DFT results

Task: estimate the r2SCAN result for a calcium dopant on a lanthanum site (Ca_La) (next to 4 La and 12 Pt) in La₃YPt₈ (Cm) (1 of 9 replaced) (remark: doubtful: the average over energy may be far from the value at the Fermi level itself, and can even change the other way).
Answer: DOS near E_F (about ±0.4 eV) 0.483 states/eV per atom

Q: What does PBEsol+DMFT give for TaPd(110) (P4/nmm) (7.0 Å thick film)?
A: The largest local d moment surviving at long times in the paramagnet is 0.011 Bohr magnetons, the largest instantaneous d-shell magnetic moment is 0.836 Bohr magnetons and the ratio of the quasiparticle effective mass to the band mass is 1.009.